r2SCAN gives Cu substituting for Al at the (101)[010] symmetric tilt grain boundary in θ-CuAl2 (one antisite atom per 0.92 nm²) (remark: not checked against measurements; a lower structure of the clean boundary exists) a segregation energy from a substitutional site in bulk CuAl2 (negative if bound) (most stable site) of -0.54 eV.
r2SCAN gives diffusion of the Al vacancy along the metastable form of the coincidence interface of Al-terminated θ-CuAl2(001) with Ta-terminated WC-type TaN(0001) (near-coincidence 3:15 cell, rotated through 15°, TaN layer under 0.1% and -3.7% in-plane strain) (remark: this method missed its lab check; an idealized interface; may depend on the cell's width; the clean interface may be only metastable) a migration barrier (along [010]) of 1.09 eV, a migration barrier (along [-100]) of 1.09 eV, a migration barrier in the easiest direction minus the bulk's of 0.53 eV and a migration barrier in the easiest direction minus the bulk's, plus the segregation energy of -0.79 eV.
RPBE gives an ordered alloy formed by replacing 1 out of every 16 Si atoms with Al in Si (Fd3̄m) (F4̄3m Si₁₅Al simulation cell, zero net charge) a mean lattice constant a (of the host's cell) of 5.531 Å.
ωB97M-V//PBE0-D3(BJ) gives the gas-phase reaction Ru(EtCp)Me(CO)2 + H2 → RuHMe(CO)2 + EtCpH (remark: not checked against measurements; oxidative addition wasn't searched) an activation enthalpy at 298 K (one step, from separated reactants) of 239.5 kJ/mol, a Gibbs energy of activation at 298 K and 1 bar (one step, from separated reactants) of 271 kJ/mol, a Gibbs energy of activation at 500 K and 1 bar (one step, from separated reactants) of 295 kJ/mol and a Gibbs energy of activation at 700 K and 1 bar (one step, from separated reactants) of 319 kJ/mol.
HSE06 ΔSCF on r2SCAN+rVV10 geometries predicts that a B atom (bonded to 3 C, and to O of the surface) of intact adsorbed BMe3 on amorphous Al₂O₃ bearing 7.2 OH groups per square nanometer (0.90 nm⁻² coverage) (remark: not checked against measurements; one small patch, and a learned potential made the glass; the surface is metastable, as it has a lower form) has a core-level B 1s binding-energy shift (relative to B bonded to 3 C in gaseous BMe3) of -2.16 eV.
ωB97M-V//ωB97X-D3(BJ) gives the gas-phase ion-pair formation e⁻ + CF3C≡CH → CF2CCH⁺ + F⁻ + e⁻ (parent molecule: 3,3,3-trifluoropropyne) (remark: not checked against measurements) a thermochemical threshold energy at 0 K of 9.77 eV.
HSE06 on r2SCAN geometries predicts that a Zn atom (neighbours O at 1.98, 1.99, 2.02 and 2.09 Å; nearest metal Ga at 2.98 Å; 4.38 Å from the defect) at an O vacancy (charge +1; the missing O was bonded to 4 Zn; nearest metals Zn at 1.9 Å, Zn at 1.9 Å, Zn at 2.1 Å, Zn at 2.8 Å and Ga at 3.3 Å) in a-Ga-Zn-O (cation ratio Ga:Zn = 1:1) (remark: not checked against measurements; a learned potential made the glass; the isotropic part lacks core polarization; this form is never the stable one in HSE06) has an isotropic ⁶⁷Zn hyperfine coupling of 13.1 MHz, a principal ⁶⁷Zn hyperfine value (smallest in size) of 12.5 MHz, a principal ⁶⁷Zn hyperfine value (middle in size) of 12.9 MHz and a principal ⁶⁷Zn hyperfine value (largest in size) of 13.8 MHz.
r2SCAN+rVV10 gives the reaction O-[C3H9Si]* + Ru(EtCp)2 → O-Ru(EtCp)* + [C3H9Si]EtCp (Ru(EtCp)2 = bis(ethylcyclopentadienyl)ruthenium) at a full inhibitor layer of hexamethyldisilazane (bound by SiMe3(NHSiMe3) + H* → SiC3H9* + SiC3H11N; 2.8 per nm²) on amorphous SiO2 with 4.1 OH per nm² (1.45 nm² cell) (remark: not checked against measurements; from a constrained structure, not a true saddle; one patch of a glass that a learned potential made; the slab has a lower form) a transition-state energy (relative to the separated reactants) of 3.55 eV and an activation barrier (from the adsorbed state) of 4.16 eV.
r2SCAN-D4/SMD//B3LYP-D4 predicts that the aqueous cleavage of the Ge-O bond of GeCl(OH)2-OGeH3 (a cluster model of GeO2) by H3PO4 (3 further explicit waters, etchant at 1 mol/L, associative path) (remark: this method missed its lab check; in ωB97M-V/SMD it lies below a neighboring minimum, so is no barrier from that side) has a Gibbs energy of the third transition state relative to the separated reactants (Ge-O breaks, 25 °C) of 22.1 kJ/mol.
ωB97M-V//ωB97X-D3(BJ) predicts that gaseous IrCl(CO)2 (name: dicarbonylchloroiridium) has a Ir 5d share of the extra electron's orbital in the relaxed anion of 38 %, a C 2p share of the extra electron's orbital in the relaxed anion of 20 %, a C 2s share of the extra electron's orbital in the relaxed anion of 15 %, a O 2p share of the extra electron's orbital in the relaxed anion of 9 %, a Cl 3p share of the extra electron's orbital in the relaxed anion of 8 % and a share of the extra electron's orbital in the relaxed anion that lies outside the free atoms' occupied shells of 9 %.
r2SCAN-D4//ωB97X-D3(BJ) gives the reactant complex of the gas-phase abstraction Al(C2H5)3 + OH → Al(C2H4)(C2H5)2 + H2O (doublet) (remark: not checked against measurements) an enthalpy at 298 K relative to the separated reactants of -276.2 kJ/mol.
scalar-relativistic r2SCAN predicts that a free pair of neutral nickel and bromine atoms (energetically lowest electronic state obtained) has a highest occupied orbital energy (0.25 Å apart) of -1.91 eV, a highest occupied orbital energy (0.3 Å apart) of -2.43 eV, a highest occupied orbital energy (0.35 Å apart) of -4.92 eV, a highest occupied orbital energy (0.4 Å apart) of -4.00 eV, a highest occupied orbital energy (0.45 Å apart) of -4.63 eV and a highest occupied orbital energy (0.5 Å apart) of -3.53 eV.
LAK ΔSCF on r2SCAN geometries gives a Ga atom (with a share of the trapped electrons; neighbours O at 1.94, 1.95 and 1.97 Å; nearest metal Zn at 2.44 Å; 1.47 Å from the defect) at an O vacancy holding one H (charge -1; as H on metal; the missing O was bonded to 3 In and 1 Ga; nearest metals Ga at 1.5 Å, Zn at 1.9 Å, Ga at 2.2 Å, Zn at 3.2 Å and Ga at 3.3 Å) in amorphous InGaZnO₄ (remark: not checked against measurements; a learned potential made the glass; metals trap two of the electrons, and in HSE06 such forms are almost never as stable as charge +1; without the cell's charged background, about 0.2 eV higher per unit of positive charge) a core-level Ga 2p binding-energy shift (relative to its element's mean in the defect-free film) of -0.26 eV.
PBE0-D3(BJ)/SMD//B3LYP-D4 predicts that OH⁻-induced rupture of the Ge–Cl bond of Ge(OH)₃-Cl in aqueous media (explicit solvation by 3 further H2O, 1 mol dm⁻³ etchant, by an associative mechanism) (remark: this method missed its lab check) has a Gibbs energy barrier at 25 °C (largest rise from the reactants or any minimum reached first) of 39.3 kJ/mol and a log10 of the Eyring rate per bond in s⁻¹ (25 °C, 1 mol/L of etchant) of 5.9.
HISS predicts that a silicon vacancy near the interface between SiO₂ and Si(001) in model 3 (0.6 Å into the Si from interface 2, at a site bonded to 2 O + 2 Si) (remark: one site in one model; shallow levels aren't counted; includes a wider rearrangement of the stack) has a stable charge with the Fermi level at the VBM of Si of 1 e and a stable charge with the Fermi level at the CBM of Si of 0.00 e.
rev-vdW-DF2 gives loss of one F atom from adsorbed CH₃F to the surface, forming CH₃* and F*, on Si-terminated CoSi₂(111) (remark: this method missed its lab check; only an estimate, as no saddle converged) an activation barrier from the adsorbed reactant of 0.47 eV and an energy of the transition state relative to the gas-phase reactant of 0.28 eV.
RPBE + dilute-defect thermodynamics with r2SCAN vibrations gives interstitial Si in CaSi2 (R-3m) (Si-Si dumbbell on Si's site, oriented about ⟨010⟩) (remark: not checked against measurements) a log10 of the equilibrium concentration per lattice site at 400 °C (stoichiometric crystal) of -12.4, a log10 of the equilibrium concentration per lattice site at 400 °C (0.2 at.% excess Ca) of -15.5 and a log10 of the equilibrium concentration per lattice site at 400 °C (0.2 at.% excess Si) of -10.8.
LAK on r2SCAN geometries gives a Zn atom (bonded to 5 O at 2.00 to 2.25 Å) in amorphous oxide with a metal composition of In:Ga:Zn = 2:2:1 (melt-quench model no. 3, without defects) (remark: such values missed their lab check; a learned potential made the glass) a quadrupole coupling C_Q of ⁶⁷Zn of 12.7 MHz.
LAK on r2SCAN geometries predicts that an O atom (neighbours In at 2.10 Å (which has 4 O), In at 2.24 Å (6 O), In at 2.42 Å (6 O), In at 2.50 Å (6 O); 3.35 Å from the defect) at an O vacancy (charge +1; the missing O was bonded to 4 In; nearest metals In at 2.1 Å, In at 2.2 Å, In at 2.6 Å, In at 2.6 Å and In at 3.7 Å) in amorphous oxide with a metal composition of In:Ga:Zn = 3:1:1 (remark: not checked against measurements; a learned potential made the glass; it may ionize in a larger cell; this form is never the stable one in HSE06) has an isotropic ¹⁷O hyperfine coupling of -39.9 MHz, a principal ¹⁷O hyperfine value (smallest in size) of -30.4 MHz, a principal ¹⁷O hyperfine value (middle in size) of -30.6 MHz and a principal ¹⁷O hyperfine value (largest in size) of -58.8 MHz.
RPBE on rescaled r2SCAN geometries predicts that Ti₂AlC (P6₃/mmc) has a formation energy of -0.73 eV per atom.
r2SCAN-D4//ωB97X-D3(BJ) gives gaseous MoO2Cl⁻ (triplet, anion of: chlorodioxomolybdenum) (remark: the singlet is spin-contaminated, so the true gap may differ much; a ground state's spin is unsure) an electronic energy of the singlet relative to the triplet of 0.02 eV.
r2SCAN+rVV10 gives a surface Ir atom (bonded to 9 Ir, and to Al of the adsorbate; level with the adsorbate-free surface's top heavy atom; one of 2 alike) beside the adsorbed product of the step AlCl3 → AlCl2* + Cl* on pristine iridium (111) substrate (0.98 nm⁻² coverage) (remark: the product may have lower forms) a shortest bond length Ir-Ir of 2.64 Å, a longest bond length Ir-Ir of 2.81 Å and a bond length Ir-Al (to the adsorbate) of 2.47 Å.
PBEsol (partly with r2SCAN force constants) + T-matrix and Boltzmann transport predicts that Ge on C's site in 4H-SiC (P63mc) (4H polytype, hexagonal (h) C site, charge +2, 2 unpaired electrons, no free-carrier scattering, 1e20 defects/cm³, averaged over directions) (remark: the same calculation in r2SCAN missed its lab check on dopants that give free carriers; leaves out scattering by the defect's spin or reorientation; rough, as its electronic state depends on the k-points; the force constants are rough; sensitive to a small gap between the defect's levels) has a lattice thermal conductivity at 300 K (with only the defect's mass change) of 192 W/(m K).
PBEsol gives tungsten replacing rhodium at the pure edge (1/2)⟨110⟩ dislocation in Rh (Fm3̄m) (Burgers vector b = 1/2⟨110⟩, ξ = ⟨112⟩, glide on (111), linear defect density of 1 per 9.3 Å) a distance from W to its nearest atom (at the core) of 2.61 Å, a Löwdin charge of W (at the core) of 0.30 e, a distance of its best site from the core's centre of 4.3 Å and an excess Voronoi volume of its best site in the clean core of 4.8 %.
scalar-relativistic r2SCAN predicts that a free pair of neutral manganese and cadmium atoms (lowest electronic state found, relative to the separated-atom limit) (remark: not checked against measurements) has an interaction energy (0.7 Å apart) of 581.9 eV, an interaction energy (0.8 Å apart) of 346.1 eV, an interaction energy (0.9 Å apart) of 217.0 eV, an interaction energy (1 Å apart) of 141.3 eV, an interaction energy (1.1 Å apart) of 94.39 eV and an interaction energy (1.2 Å apart) of 63.47 eV.
detailed balance with unit sticking on rev-vdW-DF2 gives Al(acac)(CH3)2* on Mo(111) (acac: acetylacetonate) (remark: this method missed its lab check on binding energies) a log10 of the desorption rate constant in s⁻¹ (200 °C) of -12.3, a log10 of the desorption rate constant in s⁻¹ (300 °C) of -6.7 and a log10 of the desorption rate constant in s⁻¹ (400 °C) of -2.7.
scalar-relativistic r2SCAN gives a free pair of neutral bromine and palladium atoms (CM-frame energies, classical scattering off the repulsive wall of the lowest electronic state found) (remark: not checked against measurements) a momentum-transfer cross section (at 100 eV) of 4.51 Å², a momentum-transfer cross section (at 300 eV) of 2.95 Å², a momentum-transfer cross section (at 1000 eV) of 1.65 Å² and a momentum-transfer cross section (at 3000 eV) of 0.863 Å².
r2SCAN+rVV10 predicts that the etch reaction ZnF2(s) + HBr(g) → ZnFBr(g) + HF(g) of periodic bulk crystal of ZnF₂ (P42/mnm) has an overall reaction energy per atom removed of 2.01 eV.
rev-vdW-DF2 predicts that hexagonal ZrP (P63/mmc) has a highest phonon frequency, without LO-TO splitting of 395 cm-1, a zero-point energy of 0.045 eV/atom and a vibrational entropy at 298 K per mole of formula units of 50.2 J/(mol K).
PBE0-D3(BJ)/SMD//B3LYP-D4 predicts that Ge–O bond cleavage in GeH₂(SiH₃)-OH (a cluster model of SiGe) by HF₂⁻ in aqueous solution (explicit solvation by 3 further H2O, 1 mol dm⁻³ etchant, by an associative mechanism) (remark: this method missed its lab check) has a Gibbs energy barrier at 25 °C (largest rise from the reactants or any minimum reached first) of 50.1 kJ/mol and a log10 of the Eyring rate per bond in s⁻¹ (25 °C, 1 mol/L of etchant) of 4.0.
r2SCAN+rVV10//rev-vdW-DF2 gives the splitting of AlH₂(CH₃)* into AlH₂* and CH₃* on the RuAl(100) surface with aluminum as the outermost layer (remark: the same calculation in rev-vdW-DF2 missed its lab check) an activation barrier from the adsorbed reactant of 1.44 eV and an energy of the transition state relative to the gas-phase reactant of -1.22 eV.
PBEsol ΔSCF on r2SCAN+rVV10 geometries gives a C atom (bonded to 3 H and C) of intact adsorbed EtOH on bare Ge(100), with buckled dimers (p(2×2)) (coverage 0.78 per nm²) a core-level C 1s binding energy (from the vacuum level of the adsorbate-free surface, calibrated to one measured line) of 290.42 eV.